* tetragonal polymorph of Hf₀.₂₅Zr₀.₇₅O₂ (P42/nmc) with germanium replacing 3.12% of the host cations, cell and ions relaxed to zero stress, single Zr₂₄Hf₇GeO₆₄ SQS cell: r2SCAN+rVV10 average bond distance of O to its bonded neighbors 2.126 Å